montroydite (HgO) [Pnma]; r²SCAN+D3(BJ); E$_{onset}$ (α = 10 μm⁻¹): 2.838 eV; reflectance at 589 nm: 21.74 %; RI at 589 nm: 2.723; RI at 193 nm: 1.811; extinction coefficient at 193 nm: 1.067; vs experiment: refractive index 2.5 (293 K)
RbPbBi [P63mc], +1% biaxial strain in the (11-20) plane; evGW0@r²SCAN; theoretical minimum direct band gap: 0.568 eV
BaP2O4H4 [Ccce], +1% uniaxial strain along [001], other dimensions held; MS-B86bl; CBM effective mass: 0.74 m_0
rhombohedral SrBiSeS [R3m]; WC; mean atomic volume: 27.9 A^3/atom